DFT results

| crystal | space group | case | method | remark | ²⁵Mg nuclear quadrupole coupling constant [MHz] | atomic spin population (Voronoi partitioning) [electrons] |
|---|---|---|---|---|---|---|
| MgO | Fm-3m | Ga on Mg's site next to interstitial H, charge +1, spin 1/2, about C4v symmetry, nucleus: Mg with 6 O at 2.04 to 2.20 Å and 1 H at 2.28 Å, 2.28 Å from the atom with the most spin, mean of 4 alike | r²SCAN on HSE06 geometries | this charge is never the stable one | -4.22 | -0.002 |